{"formula": "LiGaSnSe4", "sg": "Ama2", "xc": "r²SCAN", "calculated band gap E_g [eV]": 0.73}
{"formula": "cubic vanadium dioxide", "sg": "Pa3̄, no. 205", "xc": "TPSS", "net magnetic moment μ [μ_B/atom]": 0.33}
{"formula": "tetragonal FeMoO₄Cl", "sg": "P4/nmm, no. 129", "xc": "HSE", "remark": "doubtful: it includes the strain energy of another functional's geometry", "enthalpy of formation [eV per atom]": -1.72}
{"formula": "tetragonal LiBSe₂", "sg": "I4̄2d, no. 122", "case": "-1.5% uniaxial strain along [001], other dimensions held", "xc": "HSE", "average distance from each atom to its closest neighbor [Å]": 2.176, "minimum distance from Li to its nearest neighbors [Å]": 2.523, "longest Li bond length in the first coordination shell [Å]": 2.523}